Computed values

Compound  Symmetry  Case  Theory  Remark  ²⁷Al Fermi contact coupling A_iso [MHz]  ²⁷Al dipolar hyperfine coupling b (A∥ = a_iso + 2b) [MHz]
alpha-Al2O3  R-3c  La on Al's site next to Mg on Al's site, charge 0, spin 1/2, about C1 symmetry, nucleus: Al with 6 O at 1.85 to 1.97 Å, 1.86 Å from the atom with the most spin  PBEsol on HSE06 geometries  the isotropic part lacks core polarization  -9.22  0.60
aluminium nitride (AlN)  -  Tc_Al defect, charge -2, spin 2, about Cs symmetry, nucleus: Al with 4 N at 1.82 to 1.91 Å, 3.33 Å from the atom with the most spin, mean of 2 alike  DD-PBE0 on HSE06 geometries  the isotropic part lacks core polarization  3.71  0.43